Calculated properties

DFT (r2SCAN) predicts that beta-niobium subnitride(10-11) surface (P-31m) has an electron work function of 3.4 eV.
DFT (r2SCAN) predicts that a (10-13) slab of hexagonal yttrium scandium boride (YScB4) (P6/mmm) has an electron work function of 3.1 eV.
DFT (r2SCAN) predicts that a (10-13) slab of hexagonal hafnium molybdenum nitride (HfMoN2) (P6_3/mmc) has an electron work function of 3.5 eV.
r2SCAN+rVV10 gives the (301) surface of Hg8In (I4/mmm) an electron work function of 4.3 eV.
r2SCAN+rVV10 predicts that a (10-12) slab of trigonal sodium copper telluride (NaCu2Te2) (P-3m1) has an electron work function of 5.1 eV.
DFT (r2SCAN) predicts that a (110) slab of orthorhombic strontium palladium silicide (SrPd4Si2) (Cmmm) has an electron work function of 2.8 eV.
DFT (r2SCAN) predicts that the (112) surface of CaNiIn4 (Cmcm) (no spin) has an electron work function of 3.9 eV.
DFT (r2SCAN) gives NiAs-type scandium monotelluride(10-11) surface an electron work function of 2.6 eV.